Calculated properties

LDA gives L12 Fe3Ni (space group Pm-3m) a net magnetic moment μ of 2.14 Bohr magnetons per atom.

AM05 predicts that the (0001) face of ordered In$_{0.25}$Al$_{0.75}$ (space group P6$_3$/mmc) (12.8 Å film) (remark: doubtful: it includes the strain energy of another functional's geometry) has a γ$_{surf}$ of 0.61 J/m².

PBE gives the (010) face of copper indium telluride (CuInTe$_2$) (space group C2/m) (4.1 Å film) a γ$_{surf}$ of 0.07 J/m².

r2SCAN gives the (10$\bar{1}$0) face of AlNb$_2$C MAX phase (13.4 Å film) a near-Fermi-level density of states (DOS, window half-width ≈ 0.2 eV) of 0.506 states/eV per atom.

HSE06@PBE predicts that a sheet of WO2 (space group R3m) (2 layers) (remark: doubtful: the step to a band edge, which was taken from another method's bands, may not hold here) has a computed band gap E$_g$ of 2.09 eV.

r2SCAN gives the neutral B vacancy in AlBNSb (space group P3m1) (36-atom cell) a near-Fermi-level density of states (DOS, window half-width ≈ 0.4 eV) of 0.086 states/eV per atom.

RPBE predicts that Heusler Ni2MnSn (space group Fm-3m) has a net magnetic moment μ of 1.05 Bohr magnetons per atom. Experimentally, it has a saturation moment per atom of 1.05 μB (L21, spontaneous magnetisation at 4.2 or 5 K).

PBE predicts that orthorhombic FeB$_4$ has a near-Fermi-level density of states (DOS, window half-width ≈ 0.2 eV) of 0.314 states/eV per atom.

PET-OMAD-S (machine-learned potential) predicts that the neutral Sb vacancy in Ga$_3$PAsSb (space group P3m1) (24-atom cell, from the pure elements) has an E$_f$ of 1.95 eV.

LDA predicts that the neutral C vacancy (site 2 of 3) in Si$_2$CGe (space group Pm) (24-atom cell, from the pure elements) (remark: doubtful: it includes the strain energy of another functional's geometry) has an E$_f$ of 0.18 eV.

PBE0 gives a substitutional Ag impurity at the Mg site (site 2 of 2) in TiMgGeO$_5$ (space group Amm2) (1 in 6) (remark: doubtful) a computed widest band gap in the vicinity of the Fermi level of 2.849 eV.

MACE-MPA-0 (machine-learned potential) predicts that the (100) face of ordered Zr$_{0.5}$Ti$_{0.5}$O$_2$ (space group Pmn2$_1$) (3.9 Å film) has a γ$_{surf}$ of 0.44 J/m².